DFT results

compound & space group & case & method & remark & surface energy [J/m²] \\
\hline
Au2SnSb & R3m & (11-20) surface, 10.3 Å film & r2SCAN & - & 0.43 \\
TiCu4 & Pnma & (100) surface, 4.5 Å film & HSE06 & doubtful: it includes the strain energy of another functional's geometry & 1.55 \\
Ni3Fe & P4/mmm & (110) surface, 5.2 Å film & HSE06 & doubtful: it includes the strain energy of another functional's geometry & 1.74 \\
CaMg$_{5}$Sn$_{6}$(010) surface & No. 12 & thickness t = 7.2 Å & HSE06 & doubtful: it includes the strain energy of another functional's geometry & 0.57 \\
Zr4NS & I41md & (100) surface, 7.9 Å film & LDA & doubtful: it includes the strain energy of another functional's geometry & 1.82 \\
BeTl$_{2}$GeTe$_{4}$(001) surface & No. 121 & thickness t = 9.8 Å & HSEsol & doubtful: it includes the strain energy of another functional's geometry & 0.59 \\
ScMn$_{4}$P$_{2}$(001) surface & No. 136 & thickness t = 9.1 Å & PBEsol & doubtful & 2.98 \\
NbCu$_{2}$(11$\bar{2}$0) surface & No. 191 & thickness t = 10.6 Å & optB86b-vdW & doubtful: it includes the strain energy of another functional's geometry & 2.46 \\
LaRuIn(10$\bar{1}$0) surface & No. 189 & thickness t = 12.9 Å & HSE06 & doubtful: it includes the strain energy of another functional's geometry & 0.92 \\
V2W & P63/mmc & (10-10) surface, 8.5 Å film & HSE12 & doubtful: it includes the strain energy of another functional's geometry & 3.45 \\
GaAl$_{2}$AsSb$_{2}$(100) surface & No. 119 & thickness t = 4.2 Å & PBEsol+D3(BJ) & doubtful: it includes the strain energy of another functional's geometry & 0.77 \\
NiAuSn$_{3}$(110) surface & No. 14 & thickness t = 9.2 Å & HSE06 & doubtful: it includes the strain energy of another functional's geometry & 0.46 \\
W5Mo & C2/m & (110) surface, 12.0 Å film & r2SCAN & - & 3.98 \\
WCo$_{2}$Ni(100) surface & No. 139 & thickness t = 5.4 Å & r2SCAN & - & 3.44 \\
In$_{3}$PAs$_{2}$(10$\bar{1}$0) surface & No. 164 & thickness t = 3.4 Å & HISS & doubtful: it includes the strain energy of another functional's geometry & 0.48 \\
TaPd(110) surface & No. 129 & thickness t = 4.6 Å & HSE06 & doubtful: it includes the strain energy of another functional's geometry & 2.24 \\